Calculated properties

- FePt2Al4 (R-3m): r2SCAN meta-GGA iron 3d density of states at the Fermi energy per eV per iron atom 0.55, platinum 5d density of states at the Fermi energy per eV per platinum atom 0.10, aluminum 3p density of states at the Fermi energy per eV per aluminum atom 0.14
- Ge2La5Sb (I4/mcm, No. 140): r2SCAN meta-GGA lanthanum 5d density of states at the Fermi energy per eV per lanthanum atom 0.96, lanthanum 4f density of states at the Fermi energy per eV per lanthanum atom 0.087, germanium 4s density of states at the Fermi energy per eV per germanium atom 0.014, germanium 4p density of states at the Fermi energy per eV per germanium atom 0.21, antimony 5s density of states at the Fermi energy per eV per antimony atom 0.008, antimony 5p density of states at the Fermi energy per eV per antimony atom 0.072
- LaAu3Sn2 (Immm): r2SCAN meta-GGA lanthanum 5d density of states at the Fermi energy per eV per lanthanum atom 0.58, lanthanum 4f density of states at the Fermi energy per eV per lanthanum atom 0.057, gold 5d density of states at the Fermi energy per eV per gold atom 0.076, tin 5s density of states at the Fermi energy per eV per tin atom 0.041, tin 5p density of states at the Fermi energy per eV per tin atom 0.38
- Ir2Pd3 (R-3m): r2SCAN meta-GGA iridium 5d density of states at the Fermi energy per eV per iridium atom 1.17, palladium 4d density of states at the Fermi energy per eV per palladium atom 1.19
- VMnAs2 (Pnnm): r2SCAN meta-GGA vanadium 3d density of states at the Fermi energy per eV per vanadium atom 0.77, manganese 3d density of states at the Fermi energy per eV per manganese atom 0.41, arsenic 4s density of states at the Fermi energy per eV per arsenic atom 0.021, arsenic 4p density of states at the Fermi energy per eV per arsenic atom 0.22
- Ag2Au2La (I4/mmm, No. 139): r2SCAN meta-GGA lanthanum 5d density of states at the Fermi energy per eV per lanthanum atom 0.79, lanthanum 4f density of states at the Fermi energy per eV per lanthanum atom 0.094, silver 4d density of states at the Fermi energy per eV per silver atom 0.040, gold 5d density of states at the Fermi energy per eV per gold atom 0.061
- HgHo (Pm-3m, No. 221): r2SCAN meta-GGA holmium 5d density of states at the Fermi energy per eV per holmium atom 0.97, mercury 5d density of states at the Fermi energy per eV per mercury atom 0.034
- Hf4Rh7Sn6 (Im-3m, No. 229): r2SCAN meta-GGA hafnium 5d density of states at the Fermi energy per eV per hafnium atom 0.60, rhodium 4d density of states at the Fermi energy per eV per rhodium atom 0.50, tin 5s density of states at the Fermi energy per eV per tin atom 0.055, tin 5p density of states at the Fermi energy per eV per tin atom 0.10